First-principles data

r2SCAN+rVV10 run on ZnIn₂Cl₄ (space group Pnma) finished: crystal density = 3.67 g/cm³, energy above the lowest-energy combination of other phases = 12 meV/atom, E_coh = 2.92 eV per atom
r2SCAN+rVV10, from the Fermi surface run on ordered Sr₀.₄Ca₀.₆GaSi (space group P6̄m2) finished: mean plasma frequency = 3.45 eV
DFT-r2SCAN run on RbB2F7 (space group Cm) finished: formation energy = -3.14 eV per atom
DFT-r2SCAN run on ScZr₃N₄ (space group Pm3̄m) finished: formation energy = -2.02 eV per atom
DFT-r2SCAN run on La₂H₂Se (space group P3̄m1) finished: magnetic moment per atom = 0.00 μ_B/atom
DFT-HSE06 run on LiBiSe₂ (space group R3̄m) finished: magnetic moment per atom = 0.00 μ_B/atom
DFT-r2SCAN run on lithium tetrabromogallate (LiGaBr₄) (space group Cmcm) finished: static dielectric constant κ = 9.1
DFT-r2SCAN run on Cd2GaTe2Br3 (space group P3m1) finished: average volume per atom = 31.5 Å³/atom
r2SCAN+rVV10 run on CaZn (space group Cmcm) finished: formation energy = -0.23 eV per atom
DFT-r2SCAN run on Rb3LuGe3O9 (space group P212121) finished: formation energy = -2.21 eV per atom
PBE, for the best-conducting or the mean polarisation run on Mg2Hg2In (space group I4mm), wavelength: 250, thickness: 10 finished: lowest plasmon energy (best-conducting or mean polarization) = 9.36 eV
DFT-r2SCAN run on SrPdH2 (space group P42/mmc) finished: magnetic moment per atom = 0.00 μ_B/atom
DFT-r2SCAN run on ScRh₃C (space group Pm3̄m) finished: crystal density = 9.01 g/cm³, E_coh = 6.14 eV per atom, DOS at the Fermi level = 0.09 per eV per atom
DFT-r2SCAN run on ScWC₂ (space group R3̄m) finished: magnetic moment per atom = 0.00 μ_B/atom
r2SCAN+rVV10 with independent particles and HSE06's gap, at long wavelengths run on NiSc₆Cl₁₀ (space group P1̄) finished: zero-frequency birefringence at the independent-particle level = 0.123, independent-particle refractive index in the long-wavelength limit = 2.66
r2SCAN+D4, averaged at 300 K run on Li₂BiO₂(OH) (space group Pm) finished: average effective mass of holes = 0.78 m_e